Task: estimate the DFT (r2SCAN) result for R3m InGaZnO₄ with Ge substituted for 4% of the Ga atoms (4.9×10²⁰ cm⁻³) (crystalline, separate Ga and Zn layers, periodic dopants (q = 0), undoped r2SCAN cell, w/o SOC) (remark: not checked against measurements).
Answer: band velocity relative to the undoped band's (corrected for the array's band folding, at the Fermi surface) 1.01, spectral weight kept by the unfolded band (at the Fermi surface) 98 %, share of the band on Ge (at the Fermi surface) 1.5 % and share of the band on the replaced atom before doping (at the Fermi surface) 0.6 %

Q: What does DD-r2SCAN give for an Au-for-Zn substitution (AuZn) in zincite (zinc(II) oxide) (lowest formation energy configuration for each q) (remark: not checked against measurements)?
A: The transition level above valence band (0/-1) is 1.97 eV, the pressure coefficient of the transition level's height above the valence band (0/-1) is 10 meV/GPa and the pressure coefficient of the transition level's depth below the conduction band (0/-1) is 6 meV/GPa.
When ZnO (P63mc) is measured, the defect level above the valence band is 0.45 eV (for Au, acceptor, photoluminescence).

Task: estimate the DFT (r2SCAN) result for a Zn atom (neighbours O at 1.90, 1.95, 2.01 and 2.06 Å; nearest metal Zn at 2.81 Å; 4.79 Å from the defect) at an O vacancy holding one H (charge 0; as H on metal; the missing O was bonded to 1 In and 2 Zn; nearest metals Zn at 1.6 Å, In at 2.1 Å, In at 2.5 Å, Ga at 3.0 Å and Zn at 3.0 Å) in amorphous In-Ga-Zn oxide (In:Ga:Zn = 1:1:4) (remark: a learned potential made the glass; this form is never the stable one in HSE06).
Answer: net s spin on the atom (in its PAW sphere) 0.003 electrons, net p spin on the atom (in its PAW sphere) 0.003 electrons and net d spin on the atom (in its PAW sphere) 0.001 electrons

Task: estimate the PBEsol ΔSCF on HSE06 geometries result for an O atom (bonded to 2 Si at 1.62 to 1.65 Å with an angle of 119°; 5.2 Å from the defect's centre; 1.2 Å into the amorphous SiO2 from the interface) at an O vacancy (charge -2; 2.5 Å into the monoclinic HfO2 from the interface) in a stack of m-HfO₂(001)/a-SiO₂ heterostructure (remark: atoms' shifts narrowly missed their lab check; one small model of the interface).
Answer: core-level O 1s binding-energy shift (relative to the same atom without the defect) -0.42 eV, initial-state part of the O 1s shift (relative to the same atom without the defect) -0.43 eV and final-state (screening) part of the O 1s shift (relative to the same atom without the defect) 0.01 eV

Task: estimate the DFT (r2SCAN) result for a Zn atom (bonded to 4 O; 2.44 Å from the defect) at interstitial H (charge -1; as a hydroxyl; nearest metals Ga at 2.4 Å, Zn at 2.4 Å, Zn at 2.5 Å, Zn at 2.6 Å and Zn at 2.7 Å) in amorphous Ga-Zn mixed oxide with a molar Ga-to-Zn ratio of 1:2 (remark: such values missed their lab check; a learned potential made the glass; metals trap two of the electrons, and in HSE06 such forms are almost never as stable as charge +1).
Answer: quadrupole coupling C_Q of ⁶⁷Zn 30.4 MHz and field-gradient asymmetry η 0.81

Task: estimate the DFT (r2SCAN) result for vacancy-assisted Cd migration in ruthenium aluminide (RuAl) in Pm-3m, cubic (Ru-site substitutional–vacancy pair, vacancy also on the Ru site) (remark: not checked against measurements).
Answer: solute-vacancy binding energy (positive if they attract) 0.25 eV

Task: estimate the DFT (r2SCAN) result for a Si vacancy near the SiO₂/4H-SiC(11-20) interface (2.3 Å into the 4H-SiC from interface 1, at a site bonded to 4 C, Fermi level at the VBM of 4H-SiC, against Si) (remark: one site in one model; the defect moves or rebonds away from this site; not checked against measurements).
Answer: formation energy (charge -1) 8.51 eV

Q: What does RPBE give for scandium trialuminide (Al₃Sc) in Pm-3m, cubic (L12 phase, under P = −2 GPa, tensile loading along [100], remaining stress components relaxed, stress and strain referred to the hydrostatic state)?
A: The true tensile stress (at 1% tensile strain) is 1.52 GPa, the true tensile stress (at 2.5% tensile strain) is 3.62 GPa, the true tensile stress (at 5% tensile strain) is 6.60 GPa, the true tensile stress (at 7.5% tensile strain) is 8.88 GPa and the true tensile stress (at 10% tensile strain) is 10.1 GPa.

Q: What does PBEsol on r2SCAN+rVV10 geometries give for perovskite BaTiO3 with 1 Na for Ba and 1 F for O in 8 formula units (lowest arrangement found, stress-free, space group P1, pseudocubic axes a ≤ b ≤ c) (remark: not checked against measurements; functionals give different space groups)?
A: The mean Born effective charge of Ti along a is 6.84 e, the mean Born effective charge of Ti along b is 6.18 e, the mean Born effective charge of Ti along c is 5.56 e, the mean Born effective charge of O along a is -3.20 e, the mean Born effective charge of O along b is -2.98 e and the mean Born effective charge of O along c is -2.76 e.

Q: What does ωB97M-V/C-PCM//B3LYP-D4 give for the aqueous oxidation of the Si-Si bond of Si(SiH3)(SnH3)(OH)-SiH3 (a cluster model of SiGeSn) by H2O2 (3 further explicit waters, etchant at 1 mol/L, multistep oxidation) (remark: this method missed its lab check; the change with temperature is unreliable)?
A: The log10 of the Eyring rate per bond in s⁻¹ (80 °C, 1 mol/L of etchant) is -5.8.

Task: estimate the hybrid DFT (HSE06) result for interstitial N atom in the vicinity of the SiO₂/Si₃N₄ interface (3.1 Å from interface 1 on the a-Si₃N₄ side, q = +1: 1 N + 2 Si neighbours, q = -3: 3 Si neighbours) (remark: one site in one model; this method missed its lab check).
Answer: isotropic N-14 hyperfine coupling of the atom with the most spin (charge state 0) 26.2 MHz

Q: What does HSE06 on r2SCAN geometries give for 3C-SiC (F-43m) with Ti on 6.25% of the C sites (3.0×10²¹ cm⁻³) (periodic array of neutral dopants, at the undoped r2SCAN lattice, site symmetry 3m, no spin-orbit coupling) (remark: not checked against measurements; the valence band edge is ill-defined)?
A: The mean energy of the second-lowest Ti d level in the conduction band (above the valence band edge) is 4.47 eV, the bottom of the second-lowest Ti d level in the conduction band (above the valence band edge) is 4.05 eV, the top of the second-lowest Ti d level in the conduction band (above the valence band edge) is 4.97 eV, the filling of the second-lowest Ti d level in the conduction band is 0.0 % and the share on Ti of the second-lowest Ti d level in the conduction band is 42 %.

Q: What does r2SCAN + harmonic transition-state theory give for a Si dangling bond (backed by two Si and one Ge, a centre of the Pb family) near the interface of SiO₂ on Si₀.₅Ge₀.₅(001) with the in-plane lattice parameter of the Si₀.₅Ge₀.₅ fixed to that of Si (0.9 Å into the Si0.5Ge0.5 from interface 1, total charge 0, reaction: Si• + HF → Si-F + H) (remark: one path at one site in one model; the released atom ends up bonded, not free; an end point may not be fully relaxed; more than one step, with one saddle converged; only H's modes are counted; no tunnelling; not checked against measurements)?
A: The kinetic isotope effect on the forward rate, hydrogen over deuterium (at 125 °C) is 4.5 and the kinetic isotope effect on the forward rate, hydrogen over deuterium (at 400 °C) is 2.5.

Task: estimate the rev-vdW-DF2//r2SCAN+rVV10 result for the removal of one surface atom as SiF4(g) on initially bare Si₀.₅Ge₀.₅(100)-p(2×2) with buckled dimers after adsorption of 6.5 HF per nm² (cell area 1.23 nm²) (remark: not checked against measurements; a rebuilt layer, which a real surface needn't reach; an upper bound; one random arrangement of the alloy).
Answer: removal energy (at the easiest site found, with any ligands taken from the surface) 1.92 eV

Task: estimate the HSE06 ΔSCF result for a Hf atom (bonded to 5 O at 1.97 to 2.24 Å and 1 N at 2.16 Å; bonded to the added N; 1.5 Å into the orthorhombic Hf0.5Zr0.5O2 from the interface) at an O vacancy with added N (charge +3; spin moment 2 μB; 0.1 Å into the orthorhombic Hf0.5Zr0.5O2 from the interface) in a stack of orthorhombic Hf₀.₅Zr₀.₅O₂(100) film on an amorphous SiO₂ substrate (remark: atoms' shifts narrowly missed their lab check; one small model of the interface; the alloy is an ordered stand-in; the mean of any spin-split line; includes a wider rearrangement of the stack; atoms move off their sites; the frozen core made Hf's shifts 21% too large in test molecules).
Answer: core-level Hf 4f binding-energy shift (relative to the same atom without the defect) 0.85 eV

Q: What does r2SCAN on r2SCAN+rVV10 geometries give for the reaction As-As + HCl → As-Cl + H-As of one molecule with one As-As bond in As₂Se₃ with an amorphous structure (at a single 2.55 Å bond chosen to give a low transition state, with the attacked As bonded to 2 Se and 1 As and the departing As bonded to 1 Se and 2 As at 85° and 101° to the bond) (remark: barely checked against measurements; a learned potential made the glass; probably about 0.2 eV too low, to judge by coupled cluster on molecules; the highest of 2 saddles; a higher saddle may lie on the way)?
A: The transition-state energy (relative to the free gas and the empty glass) is 0.83 eV and the activation barrier (from the molecule's lowest state beside the bond) is 1.00 eV.